Calculated properties

Formula; Case; Method; Nearest-neighbor distance averaged over all atoms [Å]; Thickness between the outermost atoms [Å]; Unit-cell edge length a [Å]; Unit-cell parameter b [Å]; Average of the 6 shortest interatomic distances from the Sn site [Å]
W2SnS5Se; freestanding sheet; GGA-PBE; 2.456; 3.310; 3.302; 18.36; 2.717